Simulation summary

compound & case & method & remark & total energy difference with respect to the wurtzite-phase film [meV per formula unit] \\
\hline
layered hexagonal phase of AlN containing magnesium at 16.7% and zirconium at 16.7% of the cation sites, constrained to stay flat & wz (0001) in-plane lattice, ε∥ = -3%, 1 SQS, Al32Mg8Zr8N48 & HSE06 on r2SCAN+rVV10 geometries & not checked against measurements & 466.2 \\